DFT results

Q: What does PBEsol on r2SCAN geometries give for interstitial H (2.7 Å into the electrode from the electrode's outer plane; nearest its centre are H at 0.0 Å, N at 1.0 Å and Ti at 1.9 Å) in a stack of monoclinic HfO2(010) between TiN(001) electrodes with 3.7 more O per nm² (remark: atoms' shifts narrowly missed their lab check; one small model of the interface)?
A: The defect-induced Ti 2p BE shift in the initial-state approximation (one atom, 2.8 Å from the defect center) is 0.03 eV, the defect-induced Ti 2p BE shift in the initial-state approximation (one atom, 2.9 Å from the defect center) is 0.02 eV, the defect-induced Ti 2p BE shift in the initial-state approximation (one atom, 3.0 Å from the defect center) is 0.12 eV, the change in N 1s binding energy on introducing the defect (initial-state model, 2-atom average at 3.1 Å from the defect centre) is 0.03 eV, the change in N 1s binding energy on introducing the defect (initial-state model, 2-atom average for the lower-valued of 2 kinds of site 3.2 Å from the defect centre) is 0.04 eV and the initial-state contribution to the defect-induced N 1s binding-energy shift ΔE_B of an individual atom 3.2 Å from the defect center (algebraically higher of 2 distinct shifts at that distance) is 0.09 eV.

Task: estimate the PBEsol on r2SCAN geometries result for an N vacancy (4.2 Å into the electrode from the electrode's outer plane; nearest its centre are Ti at 2.1 Å, Ti at 2.2 Å and Ti at 2.2 Å) in a stack of TiN(001)/amorphous SiO2/TiN(001) with an excess of 1.7 O atoms nm⁻² (remark: atoms' shifts narrowly missed their lab check; one small model of the interface).
Answer: defect-induced Ti 2p BE shift in the initial-state approximation (one atom, 2.1 Å from the defect center) -0.40 eV, initial-state ΔBE(Ti 2p) due to the defect (single atom, lower ΔBE of 2 site types 2.2 Å from defect center) -0.40 eV, defect-induced Ti 2p XPS binding energy shift in the initial-state approximation, averaged over the 4 atoms forming the higher-valued of 2 sets located 2.2 Å from the center of the defect -0.27 eV, initial-state N 1s binding-energy shift caused by the defect (mean over 4 atoms 3.0 Å from the defect's centre, the 3rd highest in value of 3 sorts there) -0.04 eV, initial-state N 1s binding-energy shift caused by the defect (mean over 6 atoms 3.0 Å from the defect's centre, the 2nd highest in value of 3 sorts there) 0.04 eV and initial-state ΔBE(N 1s) due to the defect (single atom, highest ΔBE of 3 site types 3.0 Å from defect center) 0.08 eV

Q: What does PBEsol on r2SCAN geometries give for a Ti vacancy (in the electrode's outer plane; nearest its centre are Ti at 1.7 Å, O at 2.0 Å and N at 2.2 Å) in a stack of monoclinic ZrO2(010) slab contacted on both sides by TiN(001), with a surplus of 5.5 O atoms nm⁻² (remark: atoms' shifts narrowly missed their lab check; one small model of the interface; includes a wider rearrangement of the stack; atoms move off their sites)?
A: The defect-induced Ti 2p BE shift in the initial-state approximation (one atom, 1.7 Å from the defect center) is 0.08 eV, the defect-induced O 1s BE shift in the initial-state approximation (one atom, 2.0 Å from the defect center) is 0.26 eV, the initial-state ΔBE(N 1s) due to the defect (single atom, lower ΔBE of 2 site types 2.2 Å from defect center) is -0.68 eV, the initial-state contribution to the defect-induced N 1s binding-energy shift ΔE_B of an individual atom 2.2 Å from the defect center (algebraically higher of 2 distinct shifts at that distance) is -0.57 eV, the defect-induced N 1s BE shift in the initial-state approximation (one atom, 2.3 Å from the defect center) is -0.42 eV and the initial-state ΔBE(N 1s) due to the defect (single atom, lower ΔBE of 2 site types 2.4 Å from defect center) is -0.54 eV.

Task: estimate the PBEsol on r2SCAN geometries result for an O vacancy (1.8 Å into the amorphous HfO2 from the electrode's outer plane; nearest its centre are Al at 1.7 Å, Hf at 2.1 Å and Hf at 2.2 Å) in a stack of amorphous HfO2 sandwiched between Ti3AlC(001) electrodes (remark: atoms' shifts narrowly missed their lab check; one small model of the interface; the stack's own moments are left out).
Answer: defect-induced Ti 2p BE shift in the initial-state approximation (one atom, 2.9 Å from the defect center) 0.01 eV, defect-induced O 1s BE shift in the initial-state approximation (one atom, 3.1 Å from the defect center) 0.04 eV, initial-state ΔBE(O 1s) due to the defect (single atom, lower ΔBE of 2 site types 3.2 Å from defect center) -0.04 eV, initial-state contribution to the defect-induced O 1s binding-energy shift ΔE_B of an individual atom 3.2 Å from the defect center (algebraically higher of 2 distinct shifts at that distance) 0.07 eV, defect-induced O 1s BE shift in the initial-state approximation (one atom, 3.3 Å from the defect center) -0.02 eV and defect-induced Ti 2p BE shift in the initial-state approximation (one atom, 3.4 Å from the defect center) 0.02 eV

Q: What does PBEsol on r2SCAN geometries give for interstitial H (2.5 Å into the amorphous Al2O3 from the electrode's outer plane; nearest its centre are H at 0.0 Å, O at 1.0 Å and O at 1.5 Å) in a stack of amorphous Al2O3 between TiN(001) electrodes with 5.2 more O per nm² (remark: atoms' shifts narrowly missed their lab check; one small model of the interface; the stack has a lower, rebuilt form)?
A: The defect-induced Ti 2p BE shift in the initial-state approximation (one atom, 2.6 Å from the defect center) is 0.41 eV, the defect-induced O 1s BE shift in the initial-state approximation (one atom, 2.6 Å from the defect center) is 0.03 eV, the defect-induced O 1s BE shift in the initial-state approximation (one atom, 2.7 Å from the defect center) is 0.18 eV, the defect-induced O 1s BE shift in the initial-state approximation (one atom, 2.8 Å from the defect center) is 0.38 eV, the defect-induced N 1s BE shift in the initial-state approximation (one atom, 2.8 Å from the defect center) is 0.12 eV and the defect-induced Al 2p BE shift in the initial-state approximation (one atom, 2.9 Å from the defect center) is 0.20 eV.